DFT results

Crystal & Space group & Functional & Result \\
\hline
NbTa2Te6 & C2/m & r2SCAN+rVV10 & average atomic basin volume of tantalum from Bader analysis 15.6 Å³; average atomic basin volume of niobium from Bader analysis 15.9 Å³; average atomic basin volume of tellurium from Bader analysis 32.3 Å³ \\
GeMnNi2 & Cmcm & r2SCAN & absorption cross section per particle volume (C_abs/V) for a small sphere immersed in water, 400 to 700 nm 15 μm²/μm³; absorption cross section per particle volume (C_abs/V) for a small sphere immersed in water, 700 to 1350 nm 5.6 μm²/μm³ \\